{"formula": "Nb3Te2", "sg": "I4/mmm", "case": "+1.5% uniaxial strain along [110], other dimensions held", "xc": "rev-vdW-DF2", "DOS within ~0.2 eV of E_F [states/eV per atom]": 0.525, "E_strain [meV per atom]": 2.947, "axial stress under uniaxial loading (tensile positive) [GPa]": 3.026}
{"formula": "L10 FeNi", "sg": "P4/mmm", "case": "at 4 GPa", "observed": "Fe0.5Ni0.5 (alloy, Fm-3m) at ambient pressure: ordered moment = 2.6 μB (for Fe, neutron diffraction and magnetometry)", "xc": "WC", "DOS within ~0.2 eV of E_F [states/eV per atom]": 0.641, "average band velocity magnitude at E_F [10⁵ m/s]": 4.457, "spin polarization near E_F [%]": -18.02, "highest spin moment of any atom [Bohr magnetons]": 2.472}
{"formula": "BeCdPb₂As₄", "sg": "I4̄", "xc": "DFT (LDA)", "DOS within ~0.2 eV of E_F [states/eV per atom]": 0.101}
{"formula": "BaRu₂Ge₂", "sg": "Fddd", "case": "at 3 GPa", "xc": "BEEF-vdW", "DOS within ~0.2 eV of E_F [states/eV per atom]": 0.291}